{"formula": "Sr2AlGeP", "sg": "P21/m", "xc": "r2SCAN", "mass per unit volume [g/cm^3]": 3.763, "average nearest-neighbor distance ⟨dNN⟩ [Å]": 2.708, "lattice parameter a [Å]": 6.818, "lattice constant b [Å]": 4.426, "length of lattice vector c [Å]": 8.973, "cell angle beta (conventional cell) [deg]": 94.61}
{"formula": "LaAgO3", "sg": "R-3c", "xc": "HSE06", "density of states within about 0.2 eV of the Fermi energy [states/eV per atom]": 0.124}
{"formula": "baddeleyite-type TiO2", "sg": "P21/c", "xc": "PBEsol+DMFT", "largest screened d-shell local moment in the paramagnetic phase [μB]": 0.038, "maximum short-time (τ = 0) d-shell moment [μB]": 1.163}
{"formula": "Ca4ZnAg", "sg": "I422", "xc": "r2SCAN", "atomic volume [Å^3/atom]": 31.1}